Simulation summary

optB86b-vdW gives the (1 1 0) surface of V2Al3 intermetallic (No. 83) (8.5 Å thin film) a density of states within about 0.2 eV of the Fermi energy of 0.798 states/eV per atom.

DFT-r2SCAN gives a Se dopant on a P site (site 2 of 3) in In3Ga4P3As4 (No. 8) (1/9 substitution) a lattice constant a of 7.107 Å, a lattice constant b of 4.112 Å, a c-axis lattice parameter of 23.51 Å, an average distance from the dopant site to its 4 nearest neighbors of 2.661 Å and a ΔV/V (per-atom volumes) of 1.596 %.

DFT-r2SCAN gives O substituting for N in Ca3WN3 (P63/m) (1 in 12) a ΔE_sub of -2.1 eV.

DFT-PBEsol gives the (010) surface of B3NPAs (Cm) (4.4 Å film) a valence band maximum below the vacuum level of 5.3 eV.

optPBE-vdW gives the (1 0 0) surface of Ge2C (No. 119) (7.0 Å thin film) (remark: doubtful: it includes the strain energy of another functional's geometry) a γ_surf of 1.2 J m⁻².

DFT-PBEsol gives a neutral vacant Pd site in MnFePdNi intermetallic (No. 8) (cell size N_atoms = 32) a density of states within about 0.4 eV of the Fermi energy of 1.393 states/eV per atom, a spin polarization around the Fermi energy of -5.19 % and a maximum atom-resolved spin moment of 2.267 μ_B.

r2SCAN+rVV10 gives a Sc dopant on a Ti site in Ti3Ni2Au3 intermetallic (No. 189) (1/9 substitution) (remark: doubtful: the average over energy may be far from the value at the Fermi level itself, and can even change the other way) a density of states within about 0.4 eV of the Fermi energy of 0.722 states/eV per atom.

MS1 predicts that Lu3Sc3Se4S4 (P-1) (remark: doubtful: it includes the strain energy of another functional's geometry) has a formation energy of -2.0 eV atom⁻¹.

SCAN+rVV10 predicts that a Sb dopant on a Si site in Cr3Si-type trimolybdenum silicide (1/8 substitution) (remark: doubtful: it includes the strain energy of another functional's geometry) has a ΔE_sub of 1.7 eV.

DFT-PBEsol predicts that the (0 1 0) surface of La3PAs2 (No. 71) (12.1 Å thin film) has a work function φ of 3.7 eV.

r2SCAN+rVV10 gives W2S3Se (Imm2) a calculated width of the largest electronic gap close to EF of 1.051 eV and a calculated electronic gap between occupied and empty levels of 1.051 eV.

DFT-r2SCAN gives an In dopant on a Pt site in NbPt2 intermetallic (No. 71) (1/18 substitution) (remark: doubtful) a ΔE_sub of 0.9 eV.

DFT-PBEsol gives an Au dopant on an Ir site (site 4 of 4) in 9M-barium iridium trioxide (1/6 substitution) a density of states within about 0.4 eV of the Fermi energy of 0.501 states/eV per atom, a spin polarization around the Fermi energy of -5.03 %, a net μ_spin per cell of 1.72 μ_B and a maximum atom-resolved spin moment of 0.386 μ_B.

DFT-PBEsol predicts that a K dopant on a Sr site in SrCa2YPt intermetallic (No. 10) (1/6 substitution) has a ΔE_sub of 0.4 eV.

DFT-PBEsol predicts that an Au dopant on a Co site (site 4 of 4) in Nb2Co8NiAl intermetallic (No. 156) (1/24 substitution) has a lattice constant a of 4.679 Å, a c-axis lattice parameter of 7.533 Å, an average distance from the dopant site to its 12 nearest neighbors of 2.646 Å and a ΔV/V (per-atom volumes) of 2.402 %.

DFT-HSE06 gives the (10-10) surface of Nb6CN2 (No. 162) (4.6 Å thin film) a work function φ of 3.3 eV.

HSEsol gives SrVO3 (P21/m) a calculated electronic gap between occupied and empty levels of 2.390 eV and a maximum atom-resolved spin moment of 0.795 μ_B.

OFR2 gives a neutral vacant Sr site (next to 4 Ba, 6 Ca and 2 Sr) in Ba3Sr3Ca8 intermetallic (No. 2) (cell size N_atoms = 28) a density of states within about 0.4 eV of the Fermi energy of 1.369 states/eV per atom.

SevenNet-0 (machine-learned potential) gives NaAl2TaO6 (sodium aluminum tantalum oxide) (No. 148) a bulk elastic modulus of 136 GPa.

mBEEF predicts that MgY6Ru5 (Immm) has a density of states within about 0.4 eV of the Fermi energy of 0.574 states/eV per atom.

DFT-HSE06 predicts that a neutral Cu interstitial in Fe2P2O7 (P21/c) (44-atom cell) has a calculated electronic gap between occupied and empty levels of 1.645 eV, a net μ_spin per cell of 31 μ_B and a maximum atom-resolved spin moment of 3.597 μ_B.

DFT (LDA) gives Mg2Rh5AlB2 (magnesium rhodium aluminum boride) (No. 127) a density of states within about 0.4 eV of the Fermi energy of 0.287 states/eV per atom.

DFT-PBEsol predicts that the (1 1 0) surface of CrRh intermetallic (No. 123) (9.2 Å thin film) (remark: doubtful: the reference from which the result counts may be unsound) has a γ_surf of 2.8 J m⁻².

DFT-r2SCAN predicts that the (1 0 0) surface of HfPd4In3 intermetallic (No. 139) (6.9 Å thin film) has a γ_surf of 1.1 J m⁻².